Crystal	Symmetry	Case	Theory	Remark	Base-10 logarithm of the permeability in atoms per meter per second at 100 °C	Base-10 logarithm of the permeability in atoms per meter per second at 400 °C	Base-10 logarithm of the permeability in atoms per meter per second at 800 °C
Al3Sc	Pm-3m	I migration by the interstitial mechanism, at rest I takes a site of Al and pushes that atom out, under 1 bar each of HI and H2, as if the solution stayed dilute and no compound formed	r²SCAN + harmonic transition-state theory	not checked against measurements; the small cell strains the interstitial, raising its energy; the small cell strains the saddle, raising its energy	-77.6	-35.4	-15.8
Mo	Im-3m, No. 229	F diffusing interstitially, F2 pressure of 1 bar, dilute limit assumed, compound phases excluded	PBEsol + harmonic transition-state theory on rescaled r²SCAN geometries and vibrations	not checked against measurements	-8.1	3.4	8.9
Cu	Fm-3m, No. 225	Ar diffusing interstitially, at rest Ar takes a site of Cu and pushes that atom out, under 1 bar of Ar, as if the solution stayed dilute and no compound formed	r²SCAN+rVV10 + harmonic transition-state theory on rescaled r²SCAN geometries and vibrations	not checked against measurements; the small cell strains the interstitial, raising its energy; the small cell strains the saddle, raising its energy; reaching this path from the most stable site may cost more	-116.4	-57.4	-29.9
Ni3 Si1	Pm-3m, No. 221	C diffusing interstitially, in 1 bar CH4 + 1 bar H2, dilute limit assumed, compound phases excluded	RPBE + harmonic transition-state theory on rescaled r²SCAN geometries and vibrations	not checked against measurements	-30.7	-4.4	8.1
TiAl	P4/mmm	S migration by the interstitial mechanism, in the fastest direction, along [001], under 1 bar each of H2S and H2, as if the solution stayed dilute and no compound formed	r²SCAN + harmonic transition-state theory	not checked against measurements; run without spin, though r2SCAN would give the crystal moments	-14.9	0.8	8.2
Zr	P63/mmc, No. 194	O diffusing interstitially, fastest diffusion direction, nearly isotropic, p(O2) = 1 bar, assuming a dilute solution and no compound formation	r²SCAN + harmonic transition-state theory	this method missed its lab check on diffusivities; beyond the dilute limit, so only a formal value	71.8	47.8	36.7
Co1 Si1	P213, No. 198	F diffusing interstitially, in 1 bar HF + 1 bar H2, dilute limit assumed, compound phases excluded	r²SCAN + harmonic transition-state theory	not checked against measurements	-66.7	-28.9	-11.3
V	Im-3m, No. 229	N diffusing interstitially, in 1 bar NH3 + 1 bar H2, dilute limit assumed, compound phases excluded	RPBE + harmonic transition-state theory on rescaled r²SCAN geometries and vibrations	the same calculation in r2SCAN missed its lab check on diffusivities; run without spin, though r2SCAN would give the crystal moments; beyond the dilute limit, so only a formal value	31.3	28.0	26.6
Mo3Si	Pm-3n	H migration by the interstitial mechanism, no tunneling, under 1 bar of H2, as if the solution stayed dilute and no compound formed	RPBE + harmonic transition-state theory on rescaled r²SCAN geometries and vibrations	not checked against measurements	-0.6	8.1	12.2
N1 Ti1	Fm-3m, No. 225	F diffusing interstitially, F2 pressure of 1 bar, dilute limit assumed, compound phases excluded	RPBE + harmonic transition-state theory on rescaled r²SCAN geometries and vibrations	not checked against measurements	-32.6	-9.9	0.6
Ir	Fm-3m	Cl migration by the interstitial mechanism, under 1 bar each of HCl and H2, as if the solution stayed dilute and no compound formed	r²SCAN+rVV10 + harmonic transition-state theory on rescaled r²SCAN geometries and vibrations	not checked against measurements; the small cell strains the interstitial, raising its energy; the small cell strains the saddle, raising its energy	-136.0	-67.8	-36.1
Al1 Ni1	Pm-3m, No. 221	F diffusing interstitially, in 1 bar HF + 1 bar H2, dilute limit assumed, compound phases excluded	PBEsol + harmonic transition-state theory on rescaled r²SCAN geometries and vibrations	not checked against measurements	-25.5	-6.1	3.0
TiSi2	Fddd	H migration by the interstitial mechanism, no tunneling, with a the shortest axis and c the longest, in the fastest direction, along [010], under 1 bar of H2, as if the solution stayed dilute and no compound formed	RPBE + harmonic transition-state theory on rescaled r²SCAN geometries and vibrations	not checked against measurements	4.7	11.3	14.4
Al1 N1 Ti2	P63/mmc, No. 194	H diffusing interstitially, tunneling neglected, fastest direction, which lies in the (001) plane, at 1 bar H2, assuming a dilute solution and no compound formation	PBEsol + harmonic transition-state theory on rescaled r²SCAN geometries and vibrations	not checked against measurements	14.1	16.3	17.3
Ru	P63/mmc, No. 194	O diffusing interstitially, ∥ [001] (fastest axis), P_H2O = P_H2 = 1 bar, dilute behavior assumed, formation of compound phases excluded	r²SCAN + harmonic transition-state theory	this method missed its lab check on diffusivities; reaching this path from the most stable site may cost more	-42.3	-14.4	-1.4
C1 Hf1	Fm-3m, No. 225	H diffusing interstitially, in H2 at 1 bar, quantum tunnelling not included, treated as a dilute solid solution with no compound phases	PBEsol + harmonic transition-state theory on rescaled r²SCAN geometries and vibrations	not checked against measurements	2.4	9.7	13.2
Ti	P63/mmc, No. 194	N diffusing interstitially, ∥ [001] (fastest axis), P_NH3 = P_H2 = 1 bar, dilute behavior assumed, formation of compound phases excluded	RPBE + harmonic transition-state theory on rescaled r²SCAN geometries and vibrations	the same calculation in r2SCAN missed its lab check on diffusivities; beyond the dilute limit, so only a formal value	32.2	28.6	27.1
Pt	Fm-3m, No. 225	O diffusing interstitially, in 1 bar H2O + 1 bar H2, dilute limit assumed, compound phases excluded	PBEsol + harmonic transition-state theory on rescaled r²SCAN geometries and vibrations	the same calculation in r2SCAN missed its lab check on diffusivities; run without spin, though r2SCAN would give the crystal moments	-56.0	-21.7	-5.7
Pd2 Si1	P-62m, No. 189	N diffusing interstitially, along the fastest direction [001], p(N2) = 1 bar, assuming a dilute solution and no compound formation	r²SCAN+rVV10 + harmonic transition-state theory on rescaled r²SCAN geometries and vibrations	not checked against measurements; one saddle of the network is mostly a move of host atoms, with an assumed prefactor	-22.9	-4.8	3.6
Al2 Cu1	I4/mcm, No. 140	H diffusing interstitially, tunneling neglected, along the fastest direction [001], p(H2) = 1 bar, assuming a dilute solution and no compound formation	RPBE + harmonic transition-state theory on rescaled r²SCAN geometries and vibrations	not checked against measurements; in at least one functional the barrier is too small to resolve; rough, as the barrier is comparable to kT	11.6	14.7	16.1
N1 Ta2	P-31m, No. 162	O diffusing interstitially, (001) in-plane, fastest direction overall, O2 gas at 1 bar, extrapolated from infinite dilution assuming no compound forms	r²SCAN+rVV10 + harmonic transition-state theory on rescaled r²SCAN geometries and vibrations	not checked against measurements; beyond the dilute limit, so only a formal value	25.5	21.8	20.2
Al1 Sc1	Pm-3m, No. 221	O diffusing interstitially, O2 pressure of 1 bar, dilute limit assumed, compound phases excluded	r²SCAN + harmonic transition-state theory	not checked against measurements; beyond the dilute limit, so only a formal value	53.2	37.5	30.4
HfN	Fm-3m	H migration by the interstitial mechanism, no tunneling, under 1 bar of H2, as if the solution stayed dilute and no compound formed	r²SCAN+rVV10 + harmonic transition-state theory on rescaled r²SCAN geometries and vibrations	not checked against measurements	-20.5	-2.7	5.5
Al1 Ir1	Pm-3m, No. 221	P diffusing interstitially, P2 pressure of 1 bar, dilute limit assumed, compound phases excluded	r²SCAN+rVV10 + harmonic transition-state theory on rescaled r²SCAN geometries and vibrations	not checked against measurements; the real crystal is probably full of vacancies, unlike this ideal one; the small cell strains the interstitial, raising its energy; the small cell strains the saddle, raising its energy	-71.2	-31.6	-13.2
Rh1 Si1	Pnma, No. 62	H diffusing interstitially, quantum tunneling not included, direction of highest diffusivity, approximately isotropic, H2 pressure of 1 bar, extrapolated from the dilute limit neglecting compound formation	RPBE + harmonic transition-state theory on rescaled r²SCAN geometries and vibrations	not checked against measurements	3.5	10.5	13.8
Al3 Ni2	P-3m1, No. 164	O diffusing interstitially, (001) in-plane, fastest direction overall, O2 gas at 1 bar, extrapolated from infinite dilution assuming no compound forms	PBEsol + harmonic transition-state theory on rescaled r²SCAN geometries and vibrations	not checked against measurements; a lower path may have been missed; reaching this path from the most stable site may cost more; beyond the dilute limit, so only a formal value	39.7	29.7	25.1
Ir1 Si1	Pnma, No. 62	O diffusing interstitially, along the fastest direction [010], p(O2) = 1 bar, assuming a dilute solution and no compound formation	r²SCAN+rVV10 + harmonic transition-state theory on rescaled r²SCAN geometries and vibrations	not checked against measurements; one hop wasn't confirmed by a DFT saddle, so a barrier may be higher	12.3	14.5	15.6
N1 Ta1	P-62m, No. 189	O diffusing interstitially, kick-out path with O replacing lattice N, fastest axis [001], H2O and H2 partial pressures of 1 bar each, dilute limit, compound formation neglected	r²SCAN+rVV10 + harmonic transition-state theory on rescaled r²SCAN geometries and vibrations	not checked against measurements; a lower path may have been missed; beyond the dilute limit, so only a formal value	-44.8	-15.5	-1.8
Al1 Mo3	Pm-3n, No. 223	H diffusing interstitially, in H2 at 1 bar, quantum tunnelling not included, treated as a dilute solid solution with no compound phases	RPBE + harmonic transition-state theory on rescaled r²SCAN geometries and vibrations	not checked against measurements	6.1	11.9	14.5
Si1 Ti1	Pnma, No. 62	H diffusing interstitially, tunneling neglected, along the fastest direction [010], p(H2) = 1 bar, assuming a dilute solution and no compound formation	RPBE + harmonic transition-state theory on rescaled r²SCAN geometries and vibrations	not checked against measurements	5.5	11.6	14.4
W	Im-3m	C migration by the interstitial mechanism, under 1 bar each of CH4 and H2, as if the solution stayed dilute and no compound formed	RPBE + harmonic transition-state theory on rescaled r²SCAN geometries and vibrations	the same calculation in r2SCAN missed its lab check on diffusivities	-31.6	-5.2	7.3
TiAl3	I4/mmm	O migration by the interstitial mechanism, in the fastest direction, nearly isotropic, under 1 bar each of H2O and H2, as if the solution stayed dilute and no compound formed	PBEsol + harmonic transition-state theory on rescaled r²SCAN geometries and vibrations	not checked against measurements	13.5	16.6	18.3